Au2Al, (110) film, about 8 Å thick, with In for the outermost Al by vdW-DF3-opt2 → work function 4.46 eV
V3PtN in C2/m, monoclinic, (100) surface, 4.4 Å thick by r2SCAN → work function 4.78 eV
Sc6SbSe5 in C2/m, (010) surface, 17.4 Å film by PBEsol → work function 3.19 eV
Hf4Ru3Ir in I4/mmm, tetragonal, (100) surface, 6.8 Å thick by HSE06 → work function 4.40 eV
RhCo in I41/amd, tetragonal, (100) surface, 7.2 Å thick by LDA → work function 4.95 eV
RhCu2Al3 in P-3m1, trigonal, (11-20) surface, 8.4 Å thick by PBEsol → work function 4.71 eV
CaAuAl in P4/nmm, (100) surface, 19.3 Å film by MS-B86bl → work function 3.43 eV
ordered Mg0.5Cd0.5S0.5Se0.5 in P4/mmm, tetragonal, (110) surface, 8.2 Å thick by PBEsol → work function 4.90 eV
BaZnGa in Pnma, orthorhombic, (010) surface, 9.7 Å thick by r2SCAN+D4+SOC → work function 2.38 eV
Mg2La3In4 in C2/m, (010) surface, 7.4 Å film by HSE06 → work function 3.57 eV
WPt4Cu3 in I4/mmm, tetragonal, (100) surface, 5.8 Å thick by PBEsol → work function 5.25 eV
Ca8RhAg2 in C2/m, monoclinic, (110) surface, 10.0 Å thick by r2SCAN → work function 2.70 eV
Ti2Ag in I4/mmm, tetragonal, (101) surface, 8.4 Å thick by PBEsol → work function 3.53 eV
Zr2Co2Au in P4/mbm, tetragonal, (101) surface, 10.3 Å thick by HSE06 → work function 3.55 eV
V8Au in I4/mmm, (101) surface, 5.8 Å film by PBEsol → work function 3.96 eV
CaMg6Zn6 in P6/mmm, hexagonal, (10-11) surface, 12.6 Å thick by optB88-vdW → work function 3.26 eV
CaPd2GaGe in P4/nmm, tetragonal, (100) surface, 8.3 Å thick by vdW-DF-cx → work function 3.59 eV
MnFe2Ga in Immm, (100) surface, 8.8 Å film by HSE06 → work function 3.66 eV
AuAg2In in I-4m2, tetragonal, (100) surface, 8.3 Å thick by rVV10 (remark: doubtful) → work function 4.52 eV
AgSn4Sb5 in I4/mmm, (110) surface, 12.0 Å film by r2SCAN+SOC → work function 4.56 eV
Hf2Mn3Fe in P63/mmc, hexagonal, (10-10) surface, 12.5 Å thick by r2SCAN+rVV10 → work function 3.97 eV
La3As2S in P-3m1, trigonal, (10-10) surface, 11.1 Å thick by PBEsol → work function 3.27 eV
NbCoP in Pnma, orthorhombic, (100) surface, 9.1 Å thick by r2SCAN+rVV10 → work function 4.80 eV
Ca3Sn in P63/mmc, (10-10) surface, 12.3 Å film by r2SCAN+SOC → work function 2.94 eV
MgAg8In2 in C2/m, (100) surface, 14.3 Å film by r2SCAN → work function 4.14 eV
AgF2 in I4/mcm, tetragonal, (101) surface, 8.6 Å thick by r2SCAN+SOC → work function 6.91 eV
Ni7Ge2Si in I4/mmm, tetragonal, (100) surface, 7.2 Å thick by HISS → work function 4.64 eV
V4InC2Sb in P-6m2, (11-20) surface, 7.7 Å film by HSE06 → work function 4.04 eV
CaPtAl in P-62m, hexagonal, (10-10) surface, 11.8 Å thick by vdW-DF-C09 → work function 2.07 eV
Ir8Pt in I4/mmm, (101) surface, 6.9 Å film by r2SCAN → work function 5.24 eV
LaIrAl in Pnma, (010) surface, 4.2 Å film by r2SCAN → work function 2.19 eV
Mg5Cu in P-62m, hexagonal, (10-10) surface, 4.6 Å thick by rVV10 → work function 3.60 eV